Simulation summary

Task: estimate the r2SCAN result for delafossite CuFeO₂.
Answer: energy of the first peak relative to the first inflection point 2.7 eV

Q: What does PBEsol give for the (201) surface of Y2MgGa2 (P4/mbm)?
A: The surface energy γ is 1.2 J m-2.